Relaxed structures from a DFT study of interstitial O near the interface of amorphous HfO2 on amorphous InGaZnO4

They can include metastable forms and reference structures, such as a clean host or a free molecule. Learned potentials proposed many of the starting structures, and made any amorphous part.

A periodic cell (Ga20Hf40In20O161Zn20, charge +1, net moment 1 μB), relaxed in r2SCAN:
261
Lattice="11 0 0 0 11 0 0 0 26.3517" pbc="T T T"
O 7.812 1.01 0.029
O 5.992 8.366 0.179
In 1.724 9.341 0.248
O 5.186 0.056 0.429
O 4.336 5.695 0.478
Ga 0.902 4.398 0.709
O 3.398 8.232 0.745
In 9.419 2.221 0.854
O 10.401 5.664 0.928
Zn 5.254 2.016 0.989
O 0.163 8.034 1.096
O 7.572 9.783 1.59
O 7.177 5.46 1.741
Zn 6.983 7.553 1.678
In 4.823 9.588 1.844
O 0.736 10.349 1.844
In 1.884 1.081 1.923
O 1.919 5.493 1.898
In 9.677 9.627 1.865
O 0.905 2.97 2.04
Zn 7.261 0.616 2.098
O 3.695 2.152 2.195
O 6.684 2.47 2.286
Ga 8.999 5.551 2.289
Ga 0.605 6.792 2.401
O 8.796 7.496 2.352
In 3.588 6.712 2.508
O 9.255 0.887 2.621
O 9.249 3.684 2.639
O 3.178 10.454 2.849
Zn 2.916 3.782 2.857
Zn 6.172 4.211 2.923
O 5.372 7.803 2.865
O 1.867 7.866 3.191
O 5.824 10.914 3.409
O 4.481 4.877 3.454
O 10.47 5.954 3.647
Ga 1.544 9.667 3.597
Zn 4.192 0.954 3.742
In 0.107 3.882 3.823
Zn 8.152 2.497 3.853
O 10.347 9.364 3.931
O 1.215 0.675 4.107
In 9.167 7.655 4.545
In 10.182 0.436 4.616
O 2.004 4.088 4.57
O 7.696 6.048 4.575
In 5.848 7.272 4.841
Ga 6.836 10.441 4.843
O 3.691 6.854 4.889
O 6.744 3.328 4.997
O 7.347 8.733 5.006
O 8.157 0.75 5.226
O 10.184 2.677 5.214
O 3.722 1.78 5.409
O 2.066 9.479 5.443
In 3.668 4.819 5.553
Ga 7.267 4.842 5.9
In 2.016 0.652 6.114
Zn 5.419 2.191 6.08
Ga 2.993 8.035 6.086
O 5.96 0.122 6.33
O 5.637 5.645 6.32
O 9.932 7.55 6.5
O 10.958 10.774 6.508
O 4.768 8.475 6.683
Zn 0.404 8.829 6.8
Ga 10.624 3.084 6.968
Ga 7.733 1.004 7.101
O 0.076 4.796 7.436
O 8.339 4.907 7.401
O 1.846 7.441 7.372
Ga 4.875 10.149 7.467
O 0.995 1.954 7.619
O 3.301 4.521 7.578
Ga 9.759 6.122 7.602
O 6.464 2.283 7.7
O 3.141 10.727 7.713
O 9.189 2.186 7.784
Zn 5.532 6.975 7.763
Zn 1.754 5.627 8.091
O 8.452 10.607 8.062
In 10.391 0.406 8.458
O 7.188 7.281 8.693
O 0.592 9.537 8.84
In 7.793 3.482 8.943
O 5.745 10.416 9.038
Zn 2.009 2.284 9.187
Ga 4.196 4.532 9.28
O 4.506 6.441 9.285
O 10.25 6.688 9.345
In 7.557 9.203 9.267
Ga 2.375 10.001 9.263
Zn 5.494 1.393 9.452
O 3.926 2.674 9.553
O 6.095 4.478 10.027
O 3.637 8.9 10.002
O 2.391 5.398 10.115
Ga 10.89 8.346 10.089
O 2.137 0.469 10.293
O 7.172 1.956 10.286
O 10.09 0.931 10.425
O 9.014 3.973 10.604
In 6.331 6.598 10.571
Ga 3.146 7.14 10.561
O 9.265 9.048 10.615
Ga 9.629 5.697 10.794
O 1.335 2.759 10.966
O 1.386 7.904 11.088
O 6.482 8.779 11.1
Ga 4.908 9.838 11.111
O 5.048 0.663 11.31
In 8.308 0.646 11.381
Zn 0.641 0.588 11.579
In 3.38 1.833 11.583
O 8.18 6.44 11.634
Zn 6.767 3.334 11.717
Ga 1.702 4.415 11.651
O 10.994 5.215 11.922
O 4.543 6.74 11.899
O 3.495 3.914 12.142
In 9.872 3.225 12.455
In 8.581 8.444 12.568
O 0.265 9.934 12.585
O 4.213 9.398 12.783
O 7.933 2.162 12.906
Ga 4.471 5.212 12.895
Ga 1.045 8.311 12.977
O 8.094 10.5 13.055
O 10.769 1.54 13.205
O 6.198 4.524 13.16
O 2.632 0.991 13.327
O 10.381 7.469 13.384
O 2.002 6.67 13.455
Zn 5.505 8.228 13.471
O 1.167 3.902 13.595
Zn 7.768 5.791 13.731
O 7.209 7.62 13.857
O 9.383 4.589 14.006
Zn 10.26 10.709 13.977
Hf 0.216 5.708 14.148
Zn 3.27 10.301 14.154
Hf 1.419 2.103 14.461
Hf 7.443 0.968 14.649
O 4.257 5.49 14.725
O 1.845 8.836 14.745
O 5.67 2.25 15.07
Hf 2.989 7.103 15.266
O 4.711 8.187 15.318
Hf 5.682 4.227 15.403
O 8.983 10.886 15.434
O 0.673 0.305 15.546
O 7.348 5.203 15.705
O 6.097 10.815 15.718
O 8.442 2.351 15.762
O 2.885 2.604 15.824
O 0.092 2.796 15.928
O 1.647 5.624 15.851
O 10.203 6.005 15.939
O 3.353 10.712 16.061
Hf 9.193 4.26 16.216
Hf 4.514 1.252 16.499
Hf 10.024 1.155 16.629
Hf 5.855 9.022 16.744
Hf 1.308 9.706 16.705
O 7.537 8.044 16.933
O 2.421 7.828 17.125
O 10.818 8.241 17.16
O 5.38 4.268 17.341
Hf 1.757 3.343 17.445
Hf 0.608 6.389 17.478
O 10.865 4.311 17.682
O 5.103 7.372 17.903
O 10.452 10.571 17.87
O 5.835 1.438 18.024
O 8.298 4.601 17.997
O 3.463 2.272 18.245
Hf 6.762 6.088 18.16
Hf 9.048 8.743 18.153
O 9.327 1.967 18.356
O 2.249 10.203 18.355
O 1.029 1.901 18.548
O 5.109 9.884 18.507
O 2.102 5.105 18.563
O 7.95 10.386 18.587
Hf 3.581 8.443 18.971
Hf 5.204 3.191 19.125
O 8.113 7.176 19.211
Hf 9.791 3.8 19.343
O 10.563 6.088 19.356
Hf 2.517 0.829 19.63
O 1.694 7.681 19.615
Hf 6.285 0.226 19.716
Hf 9.631 0.401 19.687
O 5.868 5.255 19.727
O 9.972 8.854 20.037
O 6.833 2.459 20.136
O 4.527 1.242 20.352
Hf 1.362 5.712 20.385
O 0.526 0.154 20.557
O 8.638 4.81 20.628
O 2.969 9.875 20.597
O 0.425 3.972 20.715
O 4.262 7.563 20.66
O 9.648 2.179 20.818
O 4.141 3.808 20.755
Hf 0.917 9.084 20.924
O 8.068 0.075 20.969
Hf 9.229 6.785 20.965
O 2.237 1.972 21.349
O 5.86 9.924 21.435
Hf 4.656 5.689 21.565
Hf 7.478 3.522 21.706
O 0.189 7.015 21.736
O 7.658 7.792 21.837
Hf 0.359 2.217 21.894
O 2.537 5.898 21.999
Hf 4.086 2.284 22.262
Hf 4.103 9.181 22.265
O 6.466 5.161 22.362
Hf 7.626 9.771 22.463
O 10.52 9.774 22.474
O 2.096 8.63 22.579
O 3.944 0.19 22.841
O 6.118 2.357 22.833
O 8.944 5.762 22.926
O 5.019 7.34 23.143
O 9.564 8.855 23.102
O 4.122 4.25 23.155
O 8.632 2.968 23.265
O 0.595 0.867 23.498
O 0.355 3.428 23.524
Hf 1.507 6.934 23.45
Hf 7.187 6.714 23.565
O 8.495 0.153 23.932
O 7.108 8.716 24.194
O 3.238 2.142 24.271
Hf 9.681 4.431 24.34
Hf 10.336 10.45 24.43
O 6.098 0.226 24.488
Hf 7.259 1.96 24.55
O 0.058 6.044 24.62
O 3.885 9.269 24.561
O 2.918 6.308 24.746
Hf 4.093 0.263 24.856
O 0.602 8.673 24.912
Hf 1.171 2.082 25.033
O 5.768 5.767 25.025
Hf 4.016 4.249 25.086
O 8.413 6.328 25.338
Hf 4.495 7.447 25.341
O 5.537 2.946 25.648
O 8.247 3.547 25.656
Hf 10.111 7.331 25.85
Hf 7.179 10.001 25.844
O 10.727 0.839 25.938
O 10.742 3.385 25.964
O 2.268 3.711 25.992
O 9.226 9.289 25.958
O 2.356 0.432 26.116
Zn 7.043 4.934 26.253

A periodic cell (Ga20Hf40In20O161Zn20), relaxed in r2SCAN:
261
Lattice="11 0 0 0 11 0 0 0 26.3517" pbc="T T T"
O 7.853 1.037 0.043
O 6.03 8.394 0.169
In 1.727 9.326 0.263
O 4.385 5.715 0.446
O 5.19 0.074 0.454
Ga 0.87 4.367 0.713
O 3.436 8.27 0.686
In 9.486 2.203 0.879
O 10.375 5.629 0.874
Zn 5.233 2.026 0.989
O 0.177 7.985 1.117
Zn 6.958 7.494 1.641
O 7.589 9.802 1.582
O 7.18 5.435 1.698
In 4.84 9.575 1.845
In 1.871 1.06 1.916
In 9.672 9.577 1.871
O 0.732 10.312 1.867
O 0.774 2.877 1.991
O 1.837 5.391 1.989
Zn 7.26 0.621 2.096
O 3.662 2.161 2.195
Ga 9 5.537 2.223
In 3.633 6.608 2.216
O 6.632 2.449 2.332
O 8.767 7.475 2.334
Ga 0.637 6.792 2.463
O 9.227 3.688 2.634
O 9.245 0.899 2.655
O 5.34 7.757 2.825
O 3.193 10.461 2.838
Zn 2.937 3.783 2.893
Zn 6.178 4.223 2.902
O 1.97 7.846 3.131
O 5.827 10.889 3.42
O 4.495 4.885 3.475
O 10.454 5.95 3.642
Ga 1.606 9.632 3.586
Zn 4.21 0.959 3.726
Zn 8.154 2.476 3.848
In 0.097 3.866 3.791
O 10.309 9.316 3.938
O 1.219 0.639 4.109
In 9.108 7.619 4.531
In 10.183 0.398 4.601
O 1.986 4 4.59
O 7.647 6.005 4.555
In 5.771 7.196 4.791
Ga 6.825 10.394 4.854
O 6.771 3.275 5.03
O 3.652 6.816 4.972
O 7.276 8.667 5.009
O 8.161 0.687 5.242
O 10.179 2.662 5.198
O 3.731 1.755 5.409
O 2.053 9.444 5.446
In 3.634 4.8 5.567
Ga 7.254 4.815 5.901
In 2.013 0.639 6.103
Zn 5.429 2.168 6.073
Ga 2.98 8.015 6.14
O 5.961 0.098 6.343
O 5.624 5.594 6.341
O 9.908 7.534 6.485
O 10.953 10.763 6.507
O 4.745 8.469 6.726
Zn 0.375 8.819 6.779
Ga 10.624 3.074 6.945
Ga 7.731 0.985 7.095
O 0.066 4.785 7.435
O 8.331 4.9 7.401
O 1.807 7.451 7.423
Ga 4.866 10.143 7.483
O 0.991 1.945 7.613
O 3.263 4.501 7.596
Ga 9.751 6.113 7.595
O 6.46 2.258 7.712
Zn 5.545 6.962 7.744
O 3.131 10.73 7.714
O 9.187 2.179 7.771
Zn 1.732 5.626 8.109
O 8.45 10.605 8.084
In 10.392 0.41 8.453
O 7.193 7.271 8.692
O 0.579 9.549 8.845
In 7.796 3.471 8.933
O 5.736 10.41 9.057
Zn 2.014 2.289 9.173
Ga 4.192 4.531 9.273
O 4.507 6.437 9.275
O 10.249 6.684 9.339
In 7.554 9.193 9.268
Ga 2.363 9.998 9.26
Zn 5.499 1.396 9.449
O 3.928 2.674 9.556
O 6.095 4.472 10.02
O 3.631 8.9 9.995
O 2.392 5.4 10.125
Ga 10.888 8.343 10.081
O 2.142 0.47 10.291
O 7.178 1.955 10.287
O 10.094 0.94 10.422
O 9.015 3.971 10.596
In 6.331 6.589 10.563
Ga 3.148 7.14 10.552
O 9.264 9.043 10.615
Ga 9.628 5.694 10.788
O 1.338 2.763 10.958
O 1.385 7.906 11.079
O 6.478 8.769 11.098
Ga 4.912 9.844 11.092
O 5.055 0.67 11.313
In 8.314 0.643 11.374
Zn 0.645 0.596 11.573
In 3.383 1.834 11.578
O 8.181 6.437 11.629
Zn 6.771 3.332 11.71
Ga 1.704 4.416 11.655
O 10.994 5.215 11.917
O 4.545 6.739 11.892
O 3.495 3.911 12.15
In 9.875 3.226 12.45
In 8.583 8.442 12.566
O 0.265 9.937 12.572
O 4.215 9.403 12.767
O 7.939 2.162 12.899
Ga 4.475 5.212 12.89
Ga 1.051 8.316 12.967
O 8.081 10.497 13.043
O 6.202 4.523 13.15
O 10.775 1.542 13.201
O 2.634 0.995 13.322
O 2.007 6.673 13.44
O 10.386 7.476 13.379
Zn 5.508 8.232 13.451
O 1.167 3.904 13.594
Zn 7.768 5.787 13.729
O 7.209 7.616 13.849
O 9.387 4.591 13.998
Zn 10.276 10.709 13.974
Hf 0.22 5.715 14.143
Zn 3.284 10.307 14.147
Hf 1.426 2.106 14.464
Hf 7.442 0.966 14.636
O 4.263 5.495 14.719
O 1.855 8.844 14.728
O 5.67 2.248 15.058
Hf 2.997 7.116 15.251
O 4.719 8.198 15.298
Hf 5.683 4.224 15.401
O 8.985 10.879 15.415
O 0.678 0.305 15.533
O 8.442 2.347 15.748
O 7.35 5.201 15.702
O 6.102 10.82 15.711
O 2.888 2.606 15.828
O 1.652 5.642 15.832
O 0.092 2.786 15.927
O 10.206 6.006 15.931
O 3.361 10.72 16.051
Hf 9.205 4.254 16.208
Hf 4.527 1.256 16.506
Hf 10.02 1.146 16.613
Hf 5.87 9.021 16.735
Hf 1.325 9.716 16.706
O 7.56 8.068 16.902
O 2.438 7.84 17.11
O 10.834 8.245 17.143
O 5.375 4.237 17.329
Hf 1.77 3.337 17.46
Hf 0.622 6.395 17.468
O 10.885 4.316 17.664
O 5.125 7.37 17.878
O 10.479 10.576 17.852
O 5.851 1.438 18.025
O 8.312 4.585 17.978
Hf 6.772 6.073 18.147
Hf 9.063 8.747 18.138
O 3.473 2.263 18.249
O 9.34 1.962 18.341
O 2.264 10.225 18.347
O 2.122 5.107 18.549
O 5.133 9.883 18.499
O 1.037 1.93 18.597
O 7.975 10.393 18.579
Hf 3.602 8.448 18.965
Hf 5.213 3.186 19.145
O 8.134 7.165 19.175
Hf 9.822 3.785 19.328
O 10.586 6.092 19.334
O 1.706 7.69 19.593
Hf 6.308 0.233 19.725
Hf 9.66 0.399 19.681
Hf 2.545 0.831 19.659
O 5.867 5.245 19.692
O 9.989 8.866 20.012
O 6.85 2.457 20.141
O 4.549 1.247 20.356
Hf 1.387 5.723 20.376
O 0.543 0.141 20.567
O 8.65 4.794 20.581
O 4.27 7.549 20.628
O 2.996 9.875 20.586
O 0.442 3.99 20.708
O 9.678 2.182 20.804
O 4.163 3.806 20.783
Hf 9.251 6.757 20.936
Hf 0.93 9.078 20.919
O 8.095 0.092 20.958
O 2.26 1.975 21.372
O 5.903 9.923 21.433
Hf 4.673 5.695 21.588
Hf 7.519 3.518 21.709
O 0.207 7.029 21.712
O 7.719 7.806 21.788
Hf 0.379 2.237 21.902
O 2.55 5.898 21.991
Hf 4.11 2.311 22.314
O 6.51 5.168 22.298
Hf 4.14 9.185 22.266
Hf 7.694 9.75 22.438
O 10.487 9.752 22.471
O 2.112 8.646 22.569
O 3.985 0.197 22.84
O 6.149 2.381 22.85
O 8.978 5.73 22.872
O 5.039 7.351 23.077
O 4.15 4.266 23.208
O 9.588 8.824 23.177
O 8.677 2.955 23.268
Hf 1.537 6.945 23.446
O 0.593 0.864 23.491
O 0.394 3.437 23.519
Hf 7.23 6.707 23.544
O 8.503 0.137 23.955
O 7.105 8.734 24.165
O 3.246 2.113 24.291
Hf 9.681 4.453 24.355
Hf 10.358 10.446 24.44
O 6.105 0.285 24.539
O 3.946 9.253 24.522
Hf 7.293 1.988 24.568
O 0.097 6.042 24.603
O 2.955 6.332 24.708
Hf 4.101 0.234 24.863
O 5.884 5.828 24.885
O 0.633 8.677 24.918
Hf 1.195 2.079 25.021
Hf 4.006 4.35 25.175
O 8.477 6.336 25.273
Hf 4.582 7.416 25.329
O 8.245 3.584 25.645
O 5.566 3.047 25.708
Hf 10.14 7.32 25.835
Hf 7.211 10.02 25.833
O 10.764 0.818 25.948
O 10.74 3.362 25.926
O 2.261 3.709 26.009
O 9.251 9.283 25.967
O 2.369 0.406 26.126
Zn 6.873 4.845 26.242

A periodic cell (Ga20Hf40In20O161Zn20, charge +1, net moment 1 μB), relaxed in HSE06:
261
Lattice="11 0 0 0 11 0 0 0 26.3517" pbc="T T T"
O 7.863 1.011 0.085
O 6.043 8.373 0.12
In 1.775 9.327 0.256
O 4.356 5.698 0.414
O 5.194 0.045 0.468
O 3.454 8.248 0.697
Ga 0.906 4.282 0.772
In 9.503 2.121 0.919
O 10.425 5.54 0.892
Zn 5.239 1.991 1.033
O 0.367 7.909 1.154
O 7.615 9.735 1.544
Zn 7.018 7.494 1.633
O 7.199 5.373 1.751
In 4.874 9.535 1.839
In 9.695 9.587 1.883
O 0.765 10.266 1.86
In 1.891 1.014 1.968
O 1.891 5.34 2.012
Zn 7.27 0.556 2.1
O 0.826 2.833 2.052
O 3.667 2.113 2.228
In 3.681 6.561 2.226
Ga 9.027 5.471 2.255
O 8.851 7.428 2.325
O 6.641 2.386 2.387
Ga 0.724 6.731 2.546
O 9.285 0.8 2.641
O 9.265 3.617 2.66
O 5.383 7.718 2.799
O 3.219 10.409 2.827
Zn 2.972 3.733 2.955
Zn 6.225 4.176 3
O 2.037 7.795 3.197
O 5.858 10.817 3.426
O 4.513 4.869 3.49
O 10.492 5.886 3.649
Ga 1.647 9.588 3.593
Zn 4.242 0.89 3.737
In 0.132 3.82 3.832
Zn 8.17 2.434 3.884
O 10.334 9.283 3.928
O 1.237 0.592 4.11
In 9.14 7.594 4.526
In 10.211 0.352 4.616
O 2.014 4.003 4.634
O 7.691 5.992 4.566
In 5.822 7.186 4.775
Ga 6.854 10.372 4.876
O 6.782 3.295 5.035
O 3.724 6.841 4.983
O 7.314 8.648 4.99
O 8.186 0.68 5.233
O 10.221 2.615 5.216
O 3.759 1.679 5.414
O 2.082 9.436 5.45
In 3.648 4.852 5.579
Ga 7.278 4.821 5.924
In 2.032 0.61 6.108
Zn 5.441 2.16 6.083
Ga 3.026 8.029 6.148
O 5.659 5.617 6.336
O 6.002 0.089 6.355
O 9.943 7.494 6.465
O 10.973 10.736 6.506
O 4.772 8.489 6.74
Zn 0.405 8.787 6.781
Ga 10.655 3.041 6.962
Ga 7.752 0.981 7.101
O 0.089 4.755 7.44
O 8.352 4.893 7.42
O 1.839 7.428 7.394
Ga 4.885 10.156 7.496
O 1.014 1.909 7.616
O 3.307 4.518 7.591
Ga 9.787 6.088 7.591
O 6.493 2.262 7.707
Zn 5.554 6.975 7.749
O 3.146 10.721 7.719
O 9.208 2.166 7.779
Zn 1.755 5.614 8.111
O 8.464 10.592 8.072
In 10.401 0.379 8.444
O 7.191 7.302 8.704
O 0.6 9.535 8.84
In 7.823 3.462 8.941
O 5.755 10.428 9.063
Zn 2.047 2.262 9.173
Ga 4.215 4.542 9.278
O 4.523 6.437 9.287
O 10.261 6.67 9.334
In 7.567 9.208 9.279
Ga 2.374 10.003 9.267
Zn 5.519 1.415 9.462
O 3.949 2.696 9.559
O 6.121 4.488 10.026
O 3.644 8.907 9.989
O 2.399 5.418 10.131
Ga 10.9 8.331 10.069
O 2.168 0.473 10.294
O 7.199 1.965 10.291
O 10.105 0.912 10.399
O 9.011 3.971 10.627
In 6.343 6.611 10.554
Ga 3.16 7.155 10.553
O 9.281 9.027 10.604
Ga 9.624 5.698 10.785
O 1.375 2.763 10.957
O 1.394 7.925 11.077
O 6.487 8.796 11.095
Ga 4.919 9.873 11.076
O 5.056 0.696 11.309
In 8.349 0.699 11.386
Zn 0.656 0.64 11.562
In 3.397 1.856 11.581
Ga 1.703 4.42 11.645
O 8.182 6.449 11.611
Zn 6.795 3.385 11.699
O 10.987 5.222 11.92
O 4.557 6.757 11.889
O 3.498 3.931 12.153
In 9.858 3.28 12.505
In 8.584 8.469 12.543
O 0.297 9.989 12.584
O 4.21 9.444 12.74
O 7.943 2.204 12.904
Ga 4.473 5.235 12.883
Ga 1.047 8.36 12.957
O 8.142 10.541 13.04
O 10.787 1.604 13.204
O 6.202 4.557 13.175
O 2.672 1.057 13.347
O 1.993 6.731 13.448
O 10.385 7.514 13.364
Zn 5.497 8.246 13.395
O 1.172 3.955 13.593
Zn 7.765 5.838 13.733
O 7.206 7.65 13.795
O 9.367 4.646 14.027
Zn 10.268 10.766 13.955
Hf 0.213 5.756 14.132
Zn 3.307 10.35 14.14
Hf 1.448 2.161 14.464
Hf 7.454 1.024 14.643
O 4.244 5.529 14.709
O 1.861 8.896 14.739
O 5.678 2.304 15.067
Hf 2.985 7.157 15.238
O 4.689 8.246 15.231
Hf 5.675 4.27 15.373
O 8.996 10.955 15.427
O 0.692 0.366 15.536
O 8.459 2.421 15.741
O 6.092 10.915 15.704
O 7.312 5.288 15.765
O 1.631 5.693 15.813
O 2.885 2.65 15.863
O 0.131 2.844 15.936
O 10.191 6.047 15.936
O 3.417 10.753 16.069
Hf 9.175 4.323 16.25
Hf 4.54 1.327 16.531
Hf 10.038 1.228 16.604
O 7.542 8.368 16.693
Hf 5.77 9.116 16.678
Hf 1.331 9.769 16.674
O 2.416 7.871 17.121
O 10.835 8.318 17.063
O 5.374 4.237 17.307
Hf 0.611 6.454 17.419
Hf 1.746 3.359 17.493
O 10.842 4.32 17.692
O 5.106 7.429 17.803
O 10.438 10.638 17.833
Hf 9.017 8.896 17.933
O 8.271 4.628 18.03
O 5.861 1.469 18.076
Hf 6.625 6.059 18.062
O 9.325 2.024 18.328
O 3.476 2.274 18.274
O 2.254 10.257 18.342
O 2.073 5.175 18.546
O 5.085 9.899 18.526
O 1.046 1.916 18.603
O 7.953 10.483 18.584
O 8.057 7.281 18.948
Hf 3.495 8.503 18.97
Hf 5.25 3.213 19.179
O 10.565 6.138 19.232
Hf 9.737 3.836 19.357
Hf 2.559 0.854 19.645
O 5.694 5.326 19.589
Hf 6.257 0.159 19.737
Hf 9.585 0.47 19.652
O 1.606 7.785 19.658
O 9.928 8.895 19.904
O 6.893 2.74 20.234
O 4.606 1.282 20.393
Hf 1.283 5.759 20.356
O 0.44 0.175 20.612
Hf 9.232 6.96 20.59
O 4.173 7.569 20.597
O 2.944 9.923 20.612
O 4.074 3.793 20.748
O 0.428 3.985 20.688
O 8.732 4.958 20.72
O 9.653 2.236 20.792
O 8.034 0.175 20.958
Hf 0.763 9.129 21.017
O 2.273 1.933 21.384
O 5.943 9.833 21.409
Hf 4.495 5.678 21.476
O 0.055 7.016 21.702
Hf 0.379 2.165 21.857
Hf 7.597 3.64 21.882
O 7.941 7.793 21.875
O 2.427 5.899 21.98
O 6.336 5.237 22.07
Hf 4.12 9.213 22.23
Hf 4.136 2.32 22.311
Hf 7.868 9.773 22.421
O 2.011 8.643 22.58
O 10.032 9.54 22.559
O 4.044 0.198 22.837
O 6.172 2.518 22.951
O 4.93 7.326 23.022
O 4.079 4.269 23.185
O 8.779 2.667 23.329
O 8.434 5.23 23.335
Hf 6.927 6.706 23.326
Hf 1.442 6.93 23.442
O 0.606 0.751 23.462
O 0.452 3.309 23.526
O 6.989 8.81 24.044
O 8.478 10.988 24.083
O 3.28 2.082 24.302
Hf 9.749 4.169 24.379
Hf 10.389 10.363 24.393
O 3.908 9.237 24.509
O 6.102 0.335 24.583
Hf 7.291 1.981 24.628
O 10.925 5.988 24.558
O 2.881 6.329 24.7
O 8.429 7.099 24.844
Hf 4.122 0.206 24.866
O 5.894 5.855 24.891
O 0.634 8.59 24.921
Hf 1.227 1.97 25.024
Hf 3.949 4.333 25.15
Hf 4.536 7.405 25.355
O 8.255 3.569 25.704
O 5.542 3.089 25.78
Hf 7.241 10.003 25.792
O 10.794 0.735 25.919
O 10.777 3.232 25.991
O 2.245 3.653 26.001
O 8.28 6.559 26.03
Hf 10.284 7.276 25.987
O 9.339 9.236 25.994
O 2.39 0.37 26.127
Zn 6.73 4.733 26.318
